DFT results

## TiPtNiZn (space group I-4m2), point defect V_{Zn}×, vs. pure elements, 32 atoms/cell
HSE06 results
remark: doubtful: it includes the strain energy of another functional's geometry
ΔE_f: 1.62 eV

## Hf3VS2Se6 (space group Cm), point defect Vac_{S}× (next to 1 Hf and 2 V), vs. pure elements, 36 atoms/cell
r²SCAN+D3(BJ) results
ΔE_f: 1.50 eV

## Cd2Hg2ZnS5 (space group Cm), point defect V_{Cd}× (site 1 of 2), vs. pure elements, 50 atoms/cell
r2SCAN results
remark: doubtful
ΔE_f: 4.01 eV

## MgLaPdSi2 (space group I-4m2), point defect Mg_{Pd}×, vs. pure elements, 25 atoms/cell
PBEsol results
ΔE_f: 1.77 eV